DFT results

Q: What does GGA-PBEsol give for a (010)-oriented film of Cu2GeTe3 (approximately 13 Å thick, with S on the outermost Te sites)?
A: The work function is 4.82 eV.